First-principles data

| crystal | system | method | remark | activation energy E_a (reference: reactants adsorbed separately) [eV] |
|---|---|---|---|---|
| reaction Ru(C2H5)Cp(CO)2* + O* → Ru(cyclo[CCHCHCHCH])(C2H5)(CO)2* + OH* on Ru(0001) precovered with 5.0 O per nm² | cell cross-section 1.59 nm^2 | rev-vdW-DF2 | this method missed its lab check on clean surfaces' barriers | 0.87 |
| the reaction Rh(CH2CHCH2)* + O* → Rh* + CH2CHCH2O* on Rh(111) | - | r²SCAN+rVV10//rev-vdW-DF2 | the same calculation in rev-vdW-DF2 missed its lab check; the saddle is only one stage's, and another may be higher; DFT didn't follow the whole path; the slab's lower magnetic state isn't used | 1.80 |
| HI(a) + O(a) → OH(a) + I(a) on Mo(321) | - | optB88-vdW//rev-vdW-DF2 | the same calculation in rev-vdW-DF2 missed its lab check | 0.03 |